formula & space group & functional & formation energy [eV/atom] \\
\hline
AgIrS2 & R-3m & MS-B86bl & -0.16 \\